Calculated properties

With PBE, we obtain for OsSi (P213) (on the lattice of FeSi) a lowest optical phonon at the zone centre (negative if imaginary) of 161.8 cm⁻¹.
Calculations on a nanosheet of As2S3 (uniaxially strained in-plane by +2%, normal to a shortest lattice vector, remaining dimensions unchanged) with PET-MAD-S 1.6 (machine-learned potential) (remark: doubtful: it relaxed to a cell whose proportions differ from the given one's by over 8%) yield a lowest optical phonon at the zone centre (negative if imaginary) of 35.49 cm⁻¹.